DFT results

We ran DFT-r2SCAN on a Zn atom (bonded to 4 O; 2.83 Å from the defect) at interstitial H (charge -1; as H on metal; nearest metals Zn at 1.6 Å, In at 2.0 Å, Zn at 2.8 Å, Zn at 3.5 Å and Zn at 3.6 Å) in a-In–Ga–Zn–O with cation ratio In:Ga:Zn = 2:1:2 (remark: not checked against measurements; a learned potential made the glass; usually not the lowest form at this charge; without the cell's charged background, about 0.2 eV higher per unit of positive charge; with the core hole its sign may differ) and found that its initial-state Zn 1s core-level binding energy shift relative to the Zn average in the defect-free film is 0.35 eV and its Zn 1s binding energy shift without final-state effects, relative to the same atom in the absence of the defect is 0.01 eV. When Mn-for-Zr substitution in a freestanding 1T-phase ZrS2 monolayer is calculated with DFT-HSE06, the highest accessible stable charge state q is 2 e and the lower end of the range of stable charges is -2 e.